Simulation summary

- LuGa3O6 (space group Pca21): r2SCAN formation energy -2.52 eV/atom
- Ge3S5 (space group Pcca): r2SCAN+rVV10 formation energy -0.28 eV/atom
- Li2B4O7 (LTB) (space group I41cd): r2SCAN formation energy -2.59 eV/atom; vs measured: formation enthalpy -804 kcal/mol (298 K)
- Y2Rh3Pt3B4 (space group P6/mmm): r2SCAN formation energy -0.72 eV/atom
- Sn3Se5 (space group P-3m1): r2SCAN+rVV10 formation energy -0.43 eV/atom
- HfTi8PbSi2C6 (space group P3m1): r2SCAN formation energy -0.85 eV/atom
- La2V2Ge3 (space group Immm): r2SCAN formation energy -0.62 eV/atom
- Pd7Pt6Cu19 (space group Fm-3m): r2SCAN formation energy -0.14 eV/atom
- Ca2CuTaO6 (space group P21/c): r2SCAN formation energy -2.64 eV/atom
- ZnBeSe2 (space group P41212): r2SCAN+rVV10 formation energy -0.81 eV/atom
- Cs2Au2HgBi2 (space group C2/m): HSEsol formation energy -0.29 eV/atom
- Gd4MgMnCr2O12 (space group P-1): r2SCAN+U formation energy -3.15 eV/atom
- Sc2Te3 (space group R-3c): r2SCAN+rVV10 formation energy -1.41 eV/atom
- K2CoO3 (space group Cmce): r2SCAN formation energy -1.50 eV/atom
- NiAuTe (space group C2/m), no spin: r2SCAN+rVV10 formation energy -0.11 eV/atom
- O1-cobalt dioxide: r2SCAN+U formation energy -0.83 eV/atom